[DFT-r2SCAN] cubic SrPdSi (P213, no. 198), relaxed using the r2SCAN functional: ρ₀λ figure of merit in the constant-mean-free-path approximation = 41.1 ×10⁻¹⁶ Ω m²
[r²SCAN with spin–orbit coupling + a Boltzmann size-effect model] B19 WIr (Pmma, no. 51), grain-boundary-free, perfectly rough surfaces (p = 0), orientationally averaged (remark: not checked against measurements; its bulk resistivity comes from a calculation that missed its lab check): thin-film resistivity at 295 K and 5 nm thickness = 23.1 μΩ-cm, thin-film resistivity at 295 K and 10 nm thickness = 18.6 μΩ-cm, thin-film resistivity at 295 K and 20 nm thickness = 16.2 μΩ-cm, thin-film resistivity at 295 K and 50 nm thickness = 14.9 μΩ-cm
[HSE06-D3(BJ)//r²SCAN+rVV10] F-Si(100) surface (2×1, 1 F on each dimer atom), etch step (*Ge)(*Si)SiF2 + HF(g) → (*Ge)SiF3 + *SiH (HF breaking the Si-Si back bond; once the site has reacted with 1 F2; Ge in place of one of the site's Si neighbours), 1.18 nm² slab model (remark: its k-points omit Γ, so the gap may be too wide): calculated energy gap Eg of the thin slab with its surface states prior to the reaction = 1.91 eV, E_HOMO − E_vac of the slab before reaction = -7.09 eV, slab LUMO energy vs. vacuum before the reaction step = -5.18 eV, calculated HOMO–LUMO gap of the thin slab at the transition state, including surface states = 1.67 eV, calculated Eg of the thin slab with adsorbed products, surface states included = 2.03 eV
[B2GP-PLYP-D3(BJ)//ωB97X-D3(BJ)] electron-induced dipolar dissociation of gaseous AsS2 into S⁻ and AsS⁺ (remark: not checked against measurements): 0 K thermochemical threshold energy = 8.39 eV